At the r2SCAN level, Au2 Ir1 Mg3 (No. 123) shows a lowest optical phonon at the zone centre (negative if imaginary) of 59.03 cm⁻¹.
According to PBEsol, Cl5 In3 Na2 (No. 12) has a bulk modulus of 18 GPa.